With the Bethe-Salpeter equation (on r²SCAN's bands), we obtain for BiTlCs$_2$F$_6$ in #87 a Bethe-Salpeter binding energy E$_b$ of the first singlet exciton of 0.664 eV, an energy separation from S$_1$ to the first bright excitonic state of 0.000 meV, a total oscillator strength of the first bright excitonic transition of 1.93 per nm³, an oscillator strength f of the lowest-energy bright exciton, maximized over light polarization of 5.8 per nm³ and a singlet–triplet exchange splitting of the lowest exciton of 528.6 meV. With the Bethe-Salpeter equation (on r²SCAN's bands), we obtain for LiNH$_2$ in #82 a Bethe-Salpeter binding energy E$_b$ of the first singlet exciton of 1.180 eV, an energy separation from S$_1$ to the first bright excitonic state of 0.000 meV, a splitting between the lowest singlet and the first non-dark singlet of 0.000 meV, a total oscillator strength of the first bright excitonic transition of 1.64 per nm³, an oscillator strength f of the lowest-energy bright exciton, maximized over light polarization of 2.5 per nm³ and a singlet–triplet exchange splitting of the lowest exciton of 296.2 meV. With the Bethe-Salpeter equation (on r²SCAN's bands), we obtain for K$_4$H$_3$Cl in #221 a Bethe-Salpeter binding energy E$_b$ of the first singlet exciton of 1.076 eV, an energy separation from S$_1$ to the first bright excitonic state of 0.000 meV, a total oscillator strength of the first bright excitonic transition of 6.53 per nm³ and a singlet–triplet exchange splitting of the lowest exciton of 464.0 meV. Calculations on NaNH$_2$ in #70 with the Bethe-Salpeter equation (on r²SCAN's bands) yield a Bethe-Salpeter binding energy E$_b$ of the first singlet exciton of 0.954 eV, an energy separation from S$_1$ to the first bright excitonic state of 0.000 meV, a splitting between the lowest singlet and the first non-dark singlet of 0.000 meV, a total oscillator strength of the first bright excitonic transition of 1.31 per nm³, an oscillator strength f of the lowest-energy bright exciton, maximized over light polarization of 3.9 per nm³ and a singlet–triplet exchange splitting of the lowest exciton of 212.4 meV. With the Bethe-Salpeter equation (on r²SCAN's bands), we obtain for Rb(AsF3)(BF4) in R3 (gap: G0W0) a Bethe-Salpeter binding energy E$_b$ of the first singlet exciton of 3.027 eV, an energy separation from S$_1$ to the first bright excitonic state of 0.000 meV, a splitting between the lowest singlet and the first non-dark singlet of 0.000 meV, a total oscillator strength of the first bright excitonic transition of 1.27 per nm³, an oscillator strength f of the lowest-energy bright exciton, maximized over light polarization of 3.8 per nm³ and a singlet–triplet exchange splitting of the lowest exciton of 2080.3 meV. With the Bethe-Salpeter equation (on r²SCAN's bands), we obtain for InBaKBr$_4$ in #9 a Bethe-Salpeter binding energy E$_b$ of the first singlet exciton of 0.688 eV, an energy separation from S$_1$ to the first bright excitonic state of 218 meV, a splitting between the lowest singlet and the first non-dark singlet of 97 meV and a singlet–triplet exchange splitting of the lowest exciton of 650.7 meV. With the Bethe-Salpeter equation (on r²SCAN's bands), we obtain for cubic perovskite RbSrCl₃ a Bethe-Salpeter binding energy E$_b$ of the first singlet exciton of 1.008 eV, an energy separation from S$_1$ to the first bright excitonic state of 0.000 meV, a total oscillator strength of the first bright excitonic transition of 8.01 per nm³, an oscillator strength f of the lowest-energy bright exciton, maximized over light polarization of 8.0 per nm³ and a singlet–triplet exchange splitting of the lowest exciton of 149.3 meV. Calculations on Na$_2$CaS$_2$O$_8$ in #15 (gap: G0W0) with the Bethe-Salpeter equation (on r²SCAN's bands) yield a Bethe-Salpeter binding energy E$_b$ of the first singlet exciton of 1.282 eV, an energy separation from S$_1$ to the first bright excitonic state of 102 meV, a splitting between the lowest singlet and the first non-dark singlet of 11 meV, a total oscillator strength of the first bright excitonic transition of 0.15 per nm³, an oscillator strength f of the lowest-energy bright exciton, maximized over light polarization of 0.4 per nm³ and a singlet–triplet exchange splitting of the lowest exciton of 205.4 meV.